intermetallic BaSn3 (space group R-3m, No. 166); r²SCAN; ωp: 3.19 eV; root-mean-square Fermi velocity: 5.12 ×10⁵ m/s; bulk resistivity × electron mean free path: 28.0 ×10⁻¹⁶ Ω m²; min. plasma freq.: 2.65 eV; largest principal value of ωp: 4.05 eV; product of bulk resistivity and mean free path (ρ0λ) along the optimal axis: 20.5 ×10⁻¹⁶ Ω m²
intermetallic Mn2Ni3Pt2 (space group C2/m, No. 12); r²SCAN; ωp: 2.45 eV; root-mean-square Fermi velocity: 2.05 ×10⁵ m/s; bulk resistivity × electron mean free path: 19.1 ×10⁻¹⁶ Ω m²; min. plasma freq.: 2.35 eV; largest principal value of ωp: 2.56 eV; product of bulk resistivity and mean free path (ρ0λ) along the optimal axis: 17.0 ×10⁻¹⁶ Ω m²